## a free-standing (112) film of 8 cation layers cut from tetragonal (P42/nmc) Hf0.5Zr0.5O2, indexed on a 3.6 × 3.6 × 5.2 Å cell, Hf and Zr in alternate planes, with 5 H2O taken up on each face per 37 Å² cell
r2SCAN+rVV10 results
remark: not checked against measurements; it may have no barrier to the lower form; some molecules are loosely bound and turn easily; sensitive to the arrangement of H; only metastable; the k-mesh can miss a band edge
electron affinity (EA) from the bulk conduction band minimum, higher-vacuum-level face: 1.63 eV
electron affinity E_vac − EC (bulk EC, lower of the two faces' vacuum levels): 1.17 eV

## m-ZrO2 (111) slab in vacuum (P21/c, 5 cation layers), HCl adsorbed on both faces, 3 per 49 Å² on each
one-shot HSE06 on r2SCAN+rVV10 orbitals and geometries results
remark: not checked against measurements; sensitive to the arrangement of H; the k-mesh can miss a band edge
electron affinity E_vac − EC (avg. of both sides): 4.24 eV

## a free-standing (001) film of 6 cation layers cut from tetragonal (P42/nmc) HfO2, indexed on a 3.6 × 3.6 × 5.2 Å cell, with 1 × (O replaced by 2 Cl) on each face per 25 Å² cell
r2SCAN+rVV10 results
remark: not checked against measurements; it may have no barrier to the lower form; only metastable; the k-mesh can miss a band edge
electron affinity E_vac − EC (bulk EC, avg. of both faces): 4.08 eV

## unsupported (0001) film of hexagonal (P-3m1) La2O3, 8 cation layers thick, pristine surface, indexed using lattice parameters 3.9, 3.9 and 6.1 Å
HSE06 on r2SCAN+rVV10 geometries results
remark: not checked against measurements; the k-mesh can miss a band edge
electron affinity E_vac − EC (bulk EC, avg. of both faces): 0.91 eV